Calculated properties

Within SevenNet-l3i5 (machine-learned potential), Mn₆N (P3̄1m) is found to have a B0 of 112 GPa.
Within MACE-MPA-0 (machine-learned potential), La₄SnAsTe₂ (P2/m) is found to have a mean atomic volume of 33.6 Å³/atom.
Within DFT (r2SCAN), Sr3Li4Si2 (C2/m) is found to have a formation enthalpy of -0.23 eV per atom.
AgCNSe (Pnnm) (-2.4% biaxial strain parallel to (010)) was studied in DFT (r2SCAN), where its hole effective mass (harmonic mean over directions) equals 0.749 m_e, its energy relative to the unstrained structure equals 3.038 meV per atom and its avg. in-plane stress (+ = tension) equals -0.827 GPa.
Within PET-OMat-S (machine-learned potential), FeCoPtNi (Pmmm) (-1% biaxial strain parallel to (001)) is found to have an energy relative to the unstrained structure of 2.202 meV per atom and an avg. in-plane stress (+ = tension) of -2.902 GPa.
Within DFT (r2SCAN), TaWMo₃ (Cm) (-2.4% biaxial strain parallel to (001)) is found to have a longest Ta bond length in the first coordination shell of 2.844 Å and a lattice strain Δd/d0 of the (001) planes of 2.786 %.
K₅CuAs₂ (R3̄m) was studied in MACE-MPA-0 (machine-learned potential), where its B0 equals 15 GPa.
C₆H₄BBrO₂ (C2/c) (-2.25% equibiaxial strain in (001), other strain components zero) was studied in DFT (r2SCAN), where its electron band mass equals 1.56 m_e.
Sc₆PtSe₂ (P6̄2m) was studied in r2SCAN+SOC, where its formation enthalpy equals -1.09 eV per atom.
WAgCoCu (F-43m) was studied in DFT (r2SCAN), where its average electron speed at the Fermi level equals 3.245 10⁵ m/s and its spin polarization around the Fermi energy equals -42.44 %.
Within DFT (PBEsol), Ba₂SnTe₃ (C2/c) (P = 1.5 GPa) (remark: doubtful) is found to have an electron band mass of 0.49 m_e.
Within MACE-MPA-0+D3(BJ) (machine-learned potential), Hg₃Be₂S₅ (R3m) is found to have a formation enthalpy of -0.43 eV per atom.